Calculations on a W_i center in ordered Mg0.5Zn0.5Se [P-4m2] (ordered phase of the alloy) with DD-RSH-CAM (remark: a lower state may be missing; this method missed its lab check on levels) yield an E_ZPL (electron capture, initial charge +3) of 2.25 eV, a structural relaxation energy after a defect of charge +3 captures an electron of 0.29 eV, an average phonon energy for electron capture in charge state +3 of 28 meV, a Huang–Rhys factor (lower bound) for electron capture in the +3 charge state of 10.3, a classical barrier for nonradiative electron capture in the +3 charge state of 3.29 eV and an emission maximum assuming radiative electron capture by a center of charge +3 of 1.96 eV. Calculations on a C_i center in ordered Ga0.5Al0.5Sb [P-4m2] (ordered phase of the alloy) with HSE06 hybrid DFT (remark: a lower state may be missing; a charge may not be stable; this method missed its lab check on levels) yield a zero-phonon line for hole capture in charge state -1 of 0.83 eV and a dFC (hole capture, initial charge state -1) of 0.64 eV. Calculations on Er on Al's site in rhombohedral LaAlO3 [R-3c] with r²SCAN with HSE06 band edges + a polaron self-interaction correction yield an E_ZPL (electron capture, initial charge +1) of 4.67 eV, a structural relaxation energy after a defect of charge +1 captures an electron of 1.10 eV, an average phonon energy for electron capture in charge state +1 of 59 meV, a Huang–Rhys factor (lower bound) for electron capture in the +1 charge state of 18.6, a classical barrier for nonradiative electron capture in the +1 charge state of 2.89 eV and a PL band width W(300 K) for electron capture by the +1 state of 0.67 eV. Calculations on Ba on Mo's site in 3R-MoS2 [R3m] with DD-RSH-CAM yield a zero-phonon line for hole capture in charge state -2 of 0.92 eV, a dFC (hole capture, initial charge state -2) of 0.05 eV, a peak photon energy emitted if hole capture by the -2 charge state is radiative of 0.87 eV and an emission linewidth at 300 K for hole capture by the -2 charge state of 0.12 eV. Calculations on a Gd_Zn center in ZnTe [F-43m] with DD-RSH-CAM (remark: this method missed its lab check on levels) yield a zero-phonon line for hole capture in charge state 0 of 2.15 eV, a dFC (hole capture, initial charge state 0) of 0.33 eV, a ⟨ħω⟩ (h⁺ capture, initial q = 0) of 15 meV, a lower-bound estimate of the Huang–Rhys parameter S for hole trapping in charge state 0 of 22.6, a classical barrier for nonradiative hole capture in charge state 0 of 2.46 eV and a peak photon energy emitted if hole capture by the 0 charge state is radiative of 1.81 eV. With DD-RSH-CAM, we obtain for a Sn_Zn center in ordered ZnSe0.25S0.75 [P-43m] (ordered phase of the alloy) (remark: a charge may not be stable) a zero-phonon line for hole capture in charge state +1 of 1.93 eV, a dFC (hole capture, initial charge state +1) of 0.78 eV, a ⟨ħω⟩ (h⁺ capture, initial q = +1) of 32 meV, a lower-bound estimate of the Huang–Rhys parameter S for hole trapping in charge state +1 of 24.3, a classical barrier for nonradiative hole capture in charge state +1 of 0.42 eV and a peak photon energy emitted if hole capture by the +1 charge state is radiative of 1.14 eV. With DD-RSH-CAM, we obtain for a Bi_P center in cubic AlP an E_ZPL (electron capture, initial charge +1) of 2.13 eV, a structural relaxation energy after a defect of charge +1 captures an electron of 0.35 eV, an average phonon energy for electron capture in charge state +1 of 43 meV, a Huang–Rhys factor (lower bound) for electron capture in the +1 charge state of 8.1, a classical barrier for nonradiative electron capture in the +1 charge state of 2.30 eV and an emission maximum assuming radiative electron capture by a center of charge +1 of 1.79 eV. Calculations on an Ir_Ge center in rutile GeO2 with HSE06 hybrid DFT yield an E_ZPL (electron capture, initial charge +1) of 2.34 eV, a structural relaxation energy after a defect of charge +1 captures an electron of 0.74 eV, an average phonon energy for electron capture in charge state +1 of 91 meV, a Huang–Rhys factor (lower bound) for electron capture in the +1 charge state of 8.1, a classical barrier for nonradiative electron capture in the +1 charge state of 0.87 eV and an emission maximum assuming radiative electron capture by a center of charge +1 of 1.60 eV.